compound, case, functional, remark, result
free-standing (010) slab of polar orthorhombic (Pca21) ZrO2 with 6 cation layers, "polar axis [001], no adsorbates", r²SCAN+rVV10, not checked against measurements, average metal–oxygen bond distance for surface O bonded to 2 cations 1.99 Å; average net atomic charge (Bader) of surface oxygen with 2 cation neighbors -1.23 e; average metal–oxygen bond distance for surface O bonded to 4 cations 2.23 Å; average net atomic charge (Bader) of surface oxygen with 4 cation neighbors -1.38 e
free-standing (001) slab of polar orthorhombic (Pca21) Hf0.5Zr0.5O2 with 8 cation layers, "c as the polar axis, Hf layers alternating with Zr layers, 26 Å² surface cell with 1 H⁺ bound to the negative side and 1 OH⁻ to the positive side", r²SCAN+rVV10, not checked against measurements, average bond length of 2-fold coordinated O at the negative polar surface 2.01 Å; Bader charge averaged over O atoms bound to 2 cations on the face with negative polarization charge -1.24 e; average bond length of 3-fold coordinated O at the negative polar surface 2.17 Å; Bader charge averaged over O atoms bound to 3 cations on the face with negative polarization charge -1.35 e; mean bond distance to the cations for 2-coordinate OH on the negatively polarised face 2.18 Å; average QTAIM charge of OH with 2 cation neighbors at the surface with negative polarization charge -0.68 e
a free-standing (112) film of 8 cation layers cut from tetragonal (P42/nmc) HfO2, "indexed on a 3.6 × 3.6 × 5.2 Å cell, bare", r²SCAN+rVV10, not checked against measurements; it may have no barrier to the lower form; only metastable, average M–O_2c bond length at the higher-vacuum-level surface 2.07 Å; mean net atomic charge from Bader analysis for oxygen bonded to 2 cations at the surface with the higher vacuum energy level -1.31 e; average M–O_3c bond length at the higher-vacuum-level surface 2.15 Å; mean net atomic charge from Bader analysis for oxygen bonded to 3 cations at the surface with the higher vacuum energy level -1.31 e
isolated TiO2(110) slab of 3 cation planes built from the α-PbO2-like Pbcn phase, "hkl relative to a 4.5 Å × 5.5 Å × 4.9 Å cell, unpassivated", r²SCAN+rVV10, not checked against measurements, average metal–oxygen bond distance for surface O bonded to 2 cations 1.83 Å; average net atomic charge (Bader) of surface oxygen with 2 cation neighbors -1.03 e; average metal–oxygen bond distance for surface O bonded to 3 cations 1.95 Å; average net atomic charge (Bader) of surface oxygen with 3 cation neighbors -1.21 e